| Crystal | Space group | Case | Functional | Remark | Result |
|---|---|---|---|---|---|
| CuSb3Ti5 | P63/mcm | r2SCAN-optimized geometry | HSE06 + Boltzmann transport with a constant mean free path | the same calculation in r2SCAN missed its lab check; so anisotropic that a polycrystal's value can lie far from the mean | ordinary RH at 295 K (H ∥ a, low-field limit, negative if electron-like) 5.91 ×10⁻¹⁰ m³/C; low-field ordinary RH (295 K, H ∥ c) -9.66 ×10⁻¹⁰ m³/C; direction-averaged ordinary low-field Hall coefficient RH at 295 K (negative for electrons) 0.717 ×10⁻¹⁰ m³/C |
| PTi2 | P-62m | r2SCAN-optimized geometry | PBEsol + Boltzmann transport with a constant relaxation time | the same calculation in r2SCAN missed its lab check on Hall coefficients for a constant mean free path | ordinary RH at 295 K (H ∥ a, low-field limit, negative if electron-like) 0.557 ×10⁻¹⁰ m³/C; low-field ordinary RH (295 K, H ∥ c) -2.52 ×10⁻¹⁰ m³/C; direction-averaged ordinary low-field Hall coefficient RH at 295 K (negative for electrons) -0.468 ×10⁻¹⁰ m³/C |
| LuNiSn4 | Cmmm | r²SCAN geometry, a < c < b setting | PBEsol + Boltzmann transport with a constant mean free path | the same calculation in r2SCAN missed its lab check; a component's sign depends on the scattering that is assumed; so anisotropic that a polycrystal's value can lie far from the mean | ordinary RH at 295 K (H ∥ a, low-field limit, negative if electron-like) -2.95 ×10⁻¹⁰ m³/C; ordinary Hall effect (OHE) coefficient in a weak b-axis magnetic field at 295 K (negative for electrons) -0.400 ×10⁻¹⁰ m³/C; low-field ordinary RH (295 K, H ∥ c) 0.569 ×10⁻¹⁰ m³/C; direction-averaged ordinary low-field Hall coefficient RH at 295 K (negative for electrons) -0.926 ×10⁻¹⁰ m³/C |
| AlAuSc | P-62c | r2SCAN-optimized geometry | HSE06 + Boltzmann transport with a constant mean free path | the same calculation in r2SCAN missed its lab check; so anisotropic that a polycrystal's value can lie far from the mean | ordinary RH at 295 K (H ∥ a, low-field limit, negative if electron-like) 5.59 ×10⁻¹⁰ m³/C; low-field ordinary RH (295 K, H ∥ c) 27.1 ×10⁻¹⁰ m³/C; direction-averaged ordinary low-field Hall coefficient RH at 295 K (negative for electrons) 12.8 ×10⁻¹⁰ m³/C |